Computed values

formula, space group, case, functional, remark, calculated VBM–CBM gap [eV]
C5H4N2O3S2, P-1, under 2 GPa pressure, HSE06+D3, -, 3.0
Ni3Au3Sn2, Pm, "+1.6% equibiaxial strain in (001), other strain components zero", GGA-PBEsol, -, 0.0
Cs2LiFeCl6, Fm-3m, -, evGW@r2SCAN, not the ground state, 6.0
WAlO4, C2/m, +2% biaxial strain in the (100) plane, HSE, -, 2.3